Within r2SCAN meta-GGA, MgSn2SSe2 [P-3m1] is found to have an a of 4.089 Å and a c of 10.07 Å.
Within r2SCAN meta-GGA, Al incorporated on the Pb sublattice (Al_Pb) (6-fold site) in shandite-type Rh3Pb2Se2 (1/8 substitution) is found to have an a of 5.761 Å, a c of 14.44 Å, an average distance from the impurity site to the 6 nearest atoms of 2.731 Å and a per-atom volume change ΔV/V0 of -1.772 %.
Te incorporated on the Br sublattice (Te_Br) in Cs2PdBr4 [P4/mmm] (1/16 substitution) was studied in DFT (PBEsol), where its a equals 7.635 Å, its c equals 4.929 Å, its average nearest-neighbor distance at the doped site equals 2.503 Å and its per-atom volume change ΔV/V0 equals 0.653 %.
Within PBE+D3(BJ), Fe incorporated on the Mo sublattice (Fe_Mo) (site 3 of 4) in Mo4S5Se3 [P3m1] (1/12 substitution) is found to have an a of 3.195 Å, a c of 24.48 Å, an average distance from the impurity site to the 6 nearest atoms of 2.307 Å and a per-atom volume change ΔV/V0 of -0.593 %.
Within DFT (PBEsol), Ga incorporated on the Sn sublattice (Ga_Sn) in SnGe [R-3m] (1/14 substitution) is found to have an a of 4.293 Å, a c of 21.11 Å, an average distance from the impurity site to the 4 nearest atoms of 2.529 Å and a per-atom volume change ΔV/V0 of -1.567 %.
Within DFT (PBEsol), Cu incorporated on the Ni sublattice (Cu_Ni) in NiAl3 [P-6m2] (25% Cu substitution) is found to have an a of 2.803 Å, a c of 8.429 Å, an average distance from the impurity site to the 6 nearest atoms of 2.498 Å and a per-atom volume change ΔV/V0 of 0.974 %.
Within DFT (PBE), F incorporated on the O sublattice (F_O) in Ag4SO [P-43m] (1/4 substitution) is found to have an a of 5.165 Å, an average distance from the impurity site to the 4 nearest atoms of 2.280 Å and a per-atom volume change ΔV/V0 of 3.230 %.
In incorporated on the Sn sublattice (In_Sn) in Cu2ZnSnSe4 [I-42m] (1/4 substitution) was studied in DFT (PBEsol), where its a equals 5.650 Å, its c equals 11.36 Å, its average distance from the impurity site to the 4 nearest atoms equals 2.590 Å and its per-atom volume change ΔV/V0 equals -0.248 %.